a-InGaZnO₄ cooled at a rate of 270 × 10¹² K/s, O atom (bonded to 1 In, 1 Ga and 2 Zn; 3.16 Å from the defect) at interstitial H (charge -1; as H on metal; nearest metals Zn at 1.6 Å, Zn at 2.0 Å, In at 2.7 Å, Ga at 2.8 Å and Zn at 3.1 Å) / LAK on r2SCAN geometries (remark: such values missed their lab check; a learned potential made the glass; usually not the lowest form at this charge; includes a lasting rearrangement of the glass) / quadrupole coupling C_Q of ¹⁷O: 2.23 MHz